Calculated properties

When PdCo8 (I4/mmm) is calculated with MEAM (force field), the lowest optical phonon at the zone centre (negative if imaginary) is 150.2 cm⁻¹.
We ran PET-OMat-S (machine-learned potential) on hexagonal Cs₂CdZnP₂ (P6̄m2, hexagonal) and found that its lowest optical phonon at the zone centre (negative if imaginary) is 36.47 cm⁻¹.